r²SCAN predicts that SrPd2Ag3 in P6/mmm has a calculated density of 8.56 g/cc, a decomposition energy ΔE_d (compound minus competing phases) of 8 meV atom⁻¹, an atomisation energy per atom of 3.44 eV per atom and a N(E_F) of 0.29 per eV per atom.

r²SCAN gives SrHfP2 in R-3m (remark: without scattering by electrons; metallic, and in good metals electrons carry most of the heat; the lattice part leaves out scattering by electrons, so may be too high) a PBEsol Wiedemann-Franz electronic thermal conductivity κ_el at 300 K of 23.00 W/mK, a r2SCAN phonon thermal conductivity in the a direction at 300 K from Boltzmann transport theory of 8.47 W/mK, a lattice thermal conductivity along the b axis at 300 K (BTE, r2SCAN) of 8.47 W/mK, a r2SCAN BTE lattice thermal conductivity along c at 300 K of 6.02 W/mK, an isotope-pure κ_ph at T = 300 K, averaged over directions (BTE, r2SCAN) of 7.77 W/mK and a lattice thermal conductivity along the most conductive direction at 300 K (BTE, r2SCAN) of 8.47 W/mK.

r²SCAN gives Zr4N3 in R-3m a ρ(300 K) for 8 nm × 8 nm wire from r2SCAN of 62.9 μΩ·cm.

r²SCAN gives Ho3Cd8 in R-3m (remark: 4f moments left out) a magnetic moment per atom of 0.00 Bohr magnetons per atom.